DFT results

low-density non-crystalline InGaZnO₄ (mass density 5.53 g/cm³), Zn atom (neighbours O at 1.89, 1.99 and 2.00 Å; H at 1.63 Å; nearest metal Zn at 2.77 Å; 1.63 Å from the defect) at interstitial H (charge -1; as H on metal; nearest metals Zn at 1.6 Å, Zn at 1.7 Å, Zn at 2.5 Å, Zn at 2.9 Å and Zn at 3.1 Å); HSE06 on r2SCAN geometries (remark: such values missed their lab check; a learned potential made the glass; usually not the lowest form at this charge; includes a lasting rearrangement of the glass); quadrupole coupling C_Q of ⁶⁷Zn -14.9 MHz; field-gradient asymmetry η 0.65
amorphous In-Ga-Zn oxide (In:Ga:Zn = 3:1:2), Zn atom (bonded to 5 O; to 4 O without the defect; 3.89 Å from the defect) at interstitial H (charge -1; as a hydroxyl; nearest metals Zn at 2.3 Å, Zn at 2.5 Å, In at 2.6 Å, In at 2.6 Å and In at 2.9 Å); r2SCAN (remark: such values missed their lab check; a learned potential made the glass; it may ionize in a larger cell; metals trap two of the electrons, and in HSE06 such forms are almost never as stable as charge +1); quadrupole coupling C_Q of ⁶⁷Zn -11.5 MHz; field-gradient asymmetry η 0.53
amorphous Ga-Zn oxide (Ga:Zn = 1:1), Zn atom (bonded to 4 O; 3.59 Å from the defect) at an O vacancy (charge 0; the missing O was bonded to 2 Ga and 1 Zn; nearest metals Ga at 1.4 Å, Zn at 1.8 Å, Ga at 2.1 Å, Ga at 3.3 Å and Zn at 3.3 Å); r2SCAN (remark: such values missed their lab check; a learned potential made the glass); quadrupole coupling C_Q of ⁶⁷Zn 24.9 MHz; field-gradient asymmetry η 0.54
a-In-Zn-O (cation ratio In:Zn = 1:3), Zn atom (with a share of the trapped electrons; neighbours O at 1.85, 1.89 and 2.04 Å; nearest metal Zn at 2.61 Å; 1.92 Å from the defect) at an O vacancy (charge 0; the missing O was bonded to 1 In and 3 Zn; nearest metals Zn at 1.7 Å, In at 1.9 Å, Zn at 1.9 Å, Zn at 2.2 Å and Zn at 3.0 Å); HSE06 on r2SCAN geometries (remark: such values missed their lab check; a learned potential made the glass; it may ionize in a larger cell; the sign means little, as η is near 1); quadrupole coupling C_Q of ⁶⁷Zn -40.0 MHz; field-gradient asymmetry η 0.94